Calculated properties

We ran PBEsol on MoGeSi [I4mm] and found that its volumetric mass density is 7.755 g/cm³, its average nearest-neighbor distance is 2.616 Å, its a is 3.244 Å, its unit cell dimension c is 8.006 Å and its average Mo-site bond length (10 nearest neighbors) is 2.651 Å.

When B6 Ba1 [Pm$\bar{3}$m] is calculated with PET-OMAD-S (machine-learned potential) (remark: without LO-TO splitting), the highest Γ-point phonon frequency is 1091 cm⁻¹.